Computed values

* CsGaCl4 (space group Pnma): TASK calculated difference between the minimum direct gap and the fundamental gap with the TASK functional 0.00 eV
* tetragonal Ge2Ra3SeSi2 (space group I4cm): TASK calculated difference between the minimum direct gap and the fundamental gap with the TASK functional 0.00 eV